Calculated properties

Compound; System; Method; ⁶⁹Ga quadrupolar coupling constant CQ [MHz]; Voronoi spin population of the atom [electrons]
wurtzite gallium nitride; iron–sulfur complex (Fe(Ga)–S(N)), charge +1, spin 5/2, about C3v symmetry, nucleus: Ga with 4 N at 1.94 to 1.96 Å, 3.23 Å from the atom with the most spin, mean of 6 alike; r2SCAN on HSE06 geometries; -5.39; 0.011